Simulation summary

With r2SCAN, we obtain for barium tellurite (BaTeO3) (#62) an electrons per atom (filled shells, O 2p) of 5.1 and a band centre from the valence band top (filled shells, O 2p) of -2.25 eV.
Calculations on Ta2CSe2 (P-3m1) with r2SCAN+rVV10 yield an electrons per atom (filled shells, Ta 5d) of 3.8, an electrons per atom (filled shells, C 2p) of 3.4, a band centre from the Fermi level (filled shells, C 2p) of -5.07 eV, an electrons per atom (filled shells, Se 4p) of 4.3 and a band centre from the Fermi level (filled shells, Se 4p) of -3.51 eV.
With r2SCAN+U, we obtain for Ag5Co3F12 (#189) an electrons per atom (filled shells, Ag 4d) of 9.9, a band centre from the Fermi level (filled shells, Ag 4d) of -0.97 eV, an electrons per atom (filled shells, Co 3d) of 7.0, a band centre from the Fermi level (filled shells, Co 3d) of -3.20 eV, an electrons per atom (filled shells, F 2p) of 5.7 and a band centre from the Fermi level (filled shells, F 2p) of -4.11 eV.
Calculations on Cu3Pt4Sb (#139) with r2SCAN yield an electrons per atom (filled shells, Sb 5p) of 3.3 and a band centre from the Fermi level (filled shells, Sb 5p) of -5.77 eV.
Calculations on Ga2MgSrZn2 (#164) with r2SCAN yield an electrons per atom (filled shells, Zn 3d) of 10, a band centre from the Fermi level (filled shells, Zn 3d) of -7.65 eV, an electrons per atom (filled shells, Ga 4s) of 1.6, a band centre from the Fermi level (filled shells, Ga 4s) of -6.46 eV, an electrons per atom (filled shells, Ga 4p) of 3.4 and a band centre from the Fermi level (filled shells, Ga 4p) of -2.40 eV.
With r2SCAN, we obtain for Ag3B5Pt9 (#189) an electrons per atom (filled shells, Pt 5d) of 8.9, a band centre from the Fermi level (filled shells, Pt 5d) of -3.95 eV, an electrons per atom (filled shells, Ag 4d) of 9.8, a band centre from the Fermi level (filled shells, Ag 4d) of -4.59 eV, an electrons per atom (filled shells, B 2p) of 2.5 and a band centre from the Fermi level (filled shells, B 2p) of -5.23 eV.
With r2SCAN, we obtain for Au14CuIn (#38) an electrons per atom (filled shells, In 5p) of 2.5 and a band centre from the Fermi level (filled shells, In 5p) of -4.39 eV.
With r2SCAN+U, we obtain for CuF4Mg (#140) an electrons per atom (filled shells, Cu 3d) of 9.1, a band centre from the valence band top (filled shells, Cu 3d) of -2.36 eV, an electrons per atom (filled shells, F 2p) of 5.8 and a band centre from the valence band top (filled shells, F 2p) of -2.69 eV.
With r2SCAN, we obtain for Hf2InZr (#123) an electrons per atom (filled shells, In 5p) of 2.5 and a band centre from the Fermi level (filled shells, In 5p) of -2.61 eV.
Calculations on HfNb2Se6 (#12) with r2SCAN+rVV10 yield an electrons per atom (filled shells, Hf 5d) of 2.8, an electrons per atom (filled shells, Nb 4d) of 4.0, an electrons per atom (filled shells, Se 4p) of 4.4 and a band centre from the Fermi level (filled shells, Se 4p) of -3.19 eV.
With r2SCAN+rVV10, we obtain for Tl3Ce3ScS8 (R-3m) an electrons per atom (filled shells, Sc 3d) of 1.5, an electrons per atom (filled shells, S 3p) of 4.6 and a band centre from the Fermi level (filled shells, S 3p) of -2.67 eV.
With r2SCAN, we obtain for Cu2Pd7 (#12) an electrons per atom (filled shells, Pd 4d) of 9.3, a band centre from the Fermi level (filled shells, Pd 4d) of -2.56 eV, an electrons per atom (filled shells, Cu 3d) of 9.8 and a band centre from the Fermi level (filled shells, Cu 3d) of -2.00 eV.